Simulation summary

According to rev-vdW-DF2, PbSiO$_{3}$ [No. 59] has a formation energy of -1.95 eV per atom. Measurements on PbSiO3 (alamosite, P2/c) find a formation enthalpy of -273.5 kcal/mol.
At the PET-OMat-S (machine-learned potential) level, Ti$_{5}$Ir$_{3}$ [No. 229] shows a formation energy of -0.76 eV per atom.
According to DFT-HSE06, Y$_{3}$Co$_{7}$Pt$_{2}$ [No. 166] has a formation energy of -0.44 eV per atom.
At the DFT-r2SCAN level, Zr$_{2}$IrNi$_{3}$ [No. 166] shows a formation energy of -0.57 eV per atom.
At the DFT-r2SCAN level, Rb$_{2}$MgCaF$_{6}$ [No. 225] shows a formation energy of -3.67 eV per atom.
According to SCAN, BaSrCa2Zn4Sn4 [C2/m] (remark: doubtful: it includes the strain energy of another functional's geometry) has a formation energy of -0.59 eV per atom.
According to HSE06+D3(BJ), Hf$_{3}$S$_{2}$SeTe$_{3}$ [No. 146] (remark: doubtful: it includes the strain energy of another functional's geometry) has a formation energy of -1.34 eV per atom.
At the PET-OMat-S (machine-learned potential) level, Hf$_{3}$Zr$_{3}$PdSb$_{2}$ [No. 189] shows a formation energy of -0.57 eV per atom.
According to DFT-HSE06, Ta$_{8}$Ru$_{3}$Zn [No. 123] has a formation energy of -0.29 eV per atom.
According to BEEF-vdW, HfTa$_{2}$Pt$_{2}$S$_{10}$ [No. 12] (remark: doubtful: it includes the strain energy of another functional's geometry) has a formation energy of -0.84 eV per atom.
At the DFT-PBEsol level, V$_{2}$In [No. 63] (remark: doubtful: the cells may differ in a second way, such as a distortion that only some of them made, so their differences needn't come from the stated change) shows a formation energy of 0.13 eV per atom.
At the DFT-HSE06 level, VTiAs$_{2}$ [No. 26] shows a formation energy of -0.78 eV per atom.